First-principles data

An In atom (bonded to 6 O; to 5 O without the defect; 2.92 Å from the defect) at an O vacancy holding two H (charge +2; as one H on metal and a hydroxyl; the missing O was bonded to 2 In, 1 Ga and 1 Zn; nearest metals Zn at 1.8 Å, Ga at 1.9 Å, In at 2.8 Å, In at 2.8 Å and In at 3.2 Å) in amorphous In-Ga-Zn oxide (In:Ga:Zn = 3:2:1) was studied in HSE06 on r²SCAN geometries (remark: such values missed their lab check, which had only other elements; a learned potential made the glass), where its ¹¹⁵In NMR quadrupolar coupling parameter C_Q equals 188 MHz.
Within r²SCAN+rVV10, the etch step (*Ge)(*Si)GeF2 + HF(g) → (*Ge)GeF3 + *SiH (HF breaking the Ge-Si back bond; once the site has reacted with 1 HF) on Si₀.₅Ge₀.₅(100)(2×1) with two H per dimer (one on each atom) (reactive Ge, pre-reaction bond lengths F 1.75, F 1.77, Si 2.39, Ge 2.43 Å, 2.39 Å bond broken, 1.22 nm² supercell) (remark: its k-points omit Γ, so the gap may be too wide; one random arrangement of the alloy) is found to have a highest occupied orbital energy of the initial slab on the absolute vacuum scale of -5.43 eV and a lowest unoccupied orbital energy of the initial slab on the absolute vacuum scale of -3.69 eV.
Within r²SCAN, zinc- and hafnium-codoped wurtzite AlN, with 16.7% and 16.7% of cation sites occupied, respectively (+1% biaxially strained (0001) film, disorder represented by a single Al₃₂Zn₈Hf₈N₄₈ SQS, concerted polarization flip through the flat-layered hexagonal structure) (remark: not checked against measurements) is found to have a polarization reversal barrier of 262.4 meV per formula unit, a ΔE between final and initial polarization states, E_final − E_initial, with dopants kept on their original sites of -7.6 meV per formula unit and a Psp (half the switching charge along c) of 115.0 μC/cm2.
Within r²SCAN+rVV10, polar Pca2₁ Hf₀.₂₅Zr₀.₇₅O₂ containing Ca on 6.25% of cation sites together with compensating O-site vacancies on 3.12% of O sites (fully relaxed, single Zr₂₃Hf₇Ca₂O₆₂ SQS) is found to have a V per cation of 34.05 Å3 and an average anion off-centering along the polar direction, relative to the fluorite sites of 0.265 Å.
a dangling bond of O3≡Si• type near the SiO₂/Si₀.₇₅Ge₀.₂₅(001) interface (Si₀.₇₅Ge₀.₂₅ strained to Si) (3.6 Å into the amorphous SiO2 from interface 2, total charge +1, reaction: Si-H → bare Si + H on a nearby anion) was studied in r²SCAN (remark: one path at one site in one model; a carrier stays in the bands, so the reacting atoms have another charge; the same calculation in HSE06 missed its lab check), where its barrier for the forward reaction equals 3.72 eV, its barrier height for the reverse reaction equals 1.09 eV and its reaction energy equals 2.62 eV.
W on Hf's site next to interstitial H in HfZrO4 (Pc) (polar orthorhombic phase, Hf and Zr in alternate (001) planes, charge 0, C1 symmetry, local vibrational mode: the 2nd highest of 3) was studied in RPBE at r²SCAN's lattice, where its harmonic vibrational wavenumber equals 1228 cm-1.
Within harmonic transition-state theory on RPBE//rev-vdW-DF2, the reaction SiH3SiH2SiH2* → SiH3SiH2* + SiH2* on Si/Ti-terminated Ti5Si3(0001) (remark: the program warned about an electronic state; only an estimate, as no saddle converged) is found to have a log10 of the reverse rate coefficient in s⁻¹ per surface site at 300 °C, for unit coverages of the reacting species of -1.0.
Nickel diffusing by the vacancy mechanism in tetragonal Ru₂Al₃ (I4/mmm, tetragonal) (substituting for Al, as a complex with a vacant Al site) was studied in PBEsol on r²SCAN geometries (remark: not checked against measurements; a lower resting form in this method isn't counted), where its impurity–vacancy binding energy (positive if attractive) equals 0.10 eV.
Si–Si bond scission by HF₂⁻ in water for the silicon model cluster Si(SiH₃)F₂–SiH₃ (without additional explicit water molecules, etchant 1 mol L⁻¹, associative route) was studied in r²SCAN-D4/SMD//B3LYP-D4 (remark: this method missed its lab check; no saddle was found, so a constrained structure stands in for it; in ωB97M-V/SMD it lies below a neighboring minimum, so is no barrier from that side; with so few waters the separated reactants lie too high, so the etchant seems too reactive), where its ΔG of TS1 for Si-F bond formation at 25 °C with respect to the separate reactants equals 17.5 kJ mol⁻¹.
An In atom (bonded to 6 O; to 5 O without the defect; 3.92 Å from the defect) at an O vacancy holding one H (charge -1; as H on metal; the missing O was bonded to 1 In, 2 Ga and 1 Zn; nearest metals Ga at 1.6 Å, Ga at 1.8 Å, Zn at 2.5 Å, In at 2.8 Å and Ga at 3.3 Å) in amorphous In-Ga-Zn oxide (In:Ga:Zn = 2:3:1) was studied in HSE06 on r²SCAN geometries (remark: such values missed their lab check, which had only other elements; a learned potential made the glass; metals trap two of the electrons, and in HSE06 such forms are almost never as stable as charge +1), where its ¹¹⁵In NMR quadrupolar coupling parameter C_Q equals -210 MHz.
Within rev-vdW-DF2, the band of the symmetric N-H stretch of weakly hydrogen-bonded NH2 bonded to Si (5 modes per cell) at the reacting site after the step N-H* + MoF6 → N-MoF5* + HF on β-Si₃N₄(0001) (NH₂: 6.0 nm⁻², NH: 6.0 nm⁻²) (cell area 1.5 nm²) (remark: such values missed their lab check in r2SCAN+rVV10; other bonds also changed, which the equation doesn't show; the product may have lower forms) is found to have an intensity-weighted mean harmonic frequency of 3409 cm-1.
Within HSE06 on r²SCAN geometries, a Ga atom (bonded to 5 O at 1.82 to 2.22 Å) in amorphous 2:1:2 indium-gallium-zinc oxide (no defects, quench #6) (remark: such values missed their lab check; a learned potential made the glass) is found to have a C_Q(⁷¹Ga) of 36.0 MHz.
Within HSE, As on In's site in InAlP2 (P-4m2) (with the pure elements as reservoirs) (remark: not checked against measurements) is found to have a formation energy with the Fermi level at midgap of 2.33 eV, a thermodynamically stable charge state at EF = E_VBM + Eg/2 of 0.00 e, a defect formation energy at the valence band maximum (q = +2) of 0.53 eV, a defect formation energy at the valence band maximum (q = +1) of 1.25 eV, a defect formation energy at the valence band maximum (q = 0) of 2.33 eV and a defect formation energy at the valence band maximum (q = -1) of 4.45 eV.
O_As at the Al core of the 90° Shockley partial dislocation in cubic aluminum arsenide (F4̄3m, cubic) (Burgers vector 1/6⟨112⟩, line along ⟨110⟩, glide plane (111), core structure: glide set, with the double-period reconstruction, one defect per 16.1 Å of line) was studied in r²SCAN, where its nearest-neighbor distance of O in bulk, q = +1 equals 1.93 Å and its Löwdin charge of O in the bulk, charge state +1 equals -0.80 e.
Silicon incorporated on the aluminum sublattice paired with hafnium incorporated on the aluminum sublattice in α-alumina (charge +1, spin 1/2, about C3 symmetry, nucleus: Si with 3 O at 1.68 Å, part of the defect and with the most spin) was studied in DD-PBE0 on HSE06 geometries (remark: this charge is never the stable one; the isotropic part lacks core polarization), where its ²⁹Si isotropic hyperfine coupling constant equals -1354 MHz and its anisotropic part b of the silicon-29 hyperfine interaction (where A∥ = a + 2b) equals -50.0 MHz.
Within ωB97M-V//ωB97X-D3(BJ), the gas-phase dissociation Nb(tBu)F4⁺ → NbF4 + tBu⁺ (remark: not checked against measurements; the ion is at best metastable) is found to have a fragmentation energy at 0 K of -0.12 eV.